{"compound": "Zn3P2O8", "space_group": "R3, No. 146", "method": "r2SCAN", "calculated E_g (direct) [eV]": 4.08}
{"compound": "SnInHf4C2", "space_group": "P-6m2, No. 187", "method": "r2SCAN", "average volume per atom [Å³ per atom]": 17.4}
{"compound": "Cr2Co4O9(10-14) surface", "space_group": "P-3c1, No. 165", "method": "r2SCAN", "E_surf [J/m^2]": 1.78}
{"compound": "Ta2Bi4PbO11Te(100) surface", "space_group": "Ima2, No. 46", "method": "r2SCAN", "E_surf [J/m^2]": 0.41}
{"compound": "Bi2PTeI", "space_group": "R3m, No. 160", "method": "HSE06", "calculated band gap [eV]": 1.07}
{"compound": "Ho4CSe3", "space_group": "Cmmm", "method": "anisotropic Eliashberg theory in r²SCAN", "anisotropic Migdal–Eliashberg critical temperature T_c calculated with r²SCAN [K]": 0.2}
{"compound": "1T-TiSe2", "space_group": "P-3m1", "method": "optB86b-vdW", "formation energy from the elements [eV per atom]": -1.15}
{"compound": "SnRh3Mg6", "space_group": "P4/mmm, No. 123", "method": "PBEsol", "shear elastic modulus [GPa]": 38, "tensile modulus [GPa]": 97}
{"compound": "CdAg5Si", "space_group": "P4/mmm, No. 123", "method": "r²SCAN, from the Fermi surface", "mean plasma frequency [eV]": 7.08}
{"compound": "PdLi2Si(0001) surface", "space_group": "R-3m, No. 166", "method": "r2SCAN", "E_surf [J/m^2]": 0.54}
{"compound": "BSF", "space_group": "P63mc", "method": "HSE06+D3", "average volume per atom [Å³ per atom]": 13.5}
{"compound": "W2NbLa2TlO12", "space_group": "C2/c, No. 15", "system": "temperature: 300", "method": "Boltzmann equation in r²SCAN", "mean κ_lat at T = 300 K obtained by solving the phonon Boltzmann equation with r2SCAN force constants [W/m·K]": 1.00, "300 K lattice thermal conductivity (LTC) in the lowest-κ direction from r2SCAN Boltzmann transport calculations [W/m·K]": 0.89, "anisotropy factor κ_lat(max)/κ_lat(min) at T = 300 K from the BTE with the r2SCAN meta-GGA": 1.22, "r2SCAN average phonon linewidth-to-frequency ratio at 300 K [%]": 4.9, "off-diagonal share of the lattice thermal conductivity at 300 K from r2SCAN Boltzmann transport [%]": 47.93}
{"compound": "InRu3Sc2(02-21) surface", "space_group": "P-3m1, No. 164", "method": "r2SCAN", "E_surf [J/m^2]": 1.72}
{"compound": "BiSrBaI", "space_group": "R3m, No. 160", "system": "temperature: 900, bands: hse06, carriers: electrons, doping: 19", "method": "AMSET without the carriers' screening of phonons (r²SCAN's bands fitted to HSE06's, with spin-orbit coupling)", "n-type Seebeck coefficient S (10¹⁹ cm⁻³, 900 K, AMSET) [μV/K]": -440, "AMSET-calculated power factor (PF) at 900 K, maximised over electron concentration [μW/(cm K²)]": 14.2, "maximum n-type power factor along the best axis at 900 K (AMSET) [μW/(cm K²)]": 14.2, "AMSET n-type PF_best/PF_worst at 900 K and the optimal doping for the best axis": 1.0, "ZT at optimal n-type doping (T = 900 K, assumed κ_L)": 0.74}
{"compound": "Mn2Sb2S5", "space_group": "C2/m, No. 12", "method": "r²SCAN+rVV10", "remark": "without LO-TO splitting", "highest phonon wavenumber at q = 0 (without LO–TO splitting) [cm-1]": 272}
{"compound": "SnZn2ON2", "space_group": "I-4m2, No. 119", "method": "r2SCAN", "average volume per atom [Å³ per atom]": 12.9}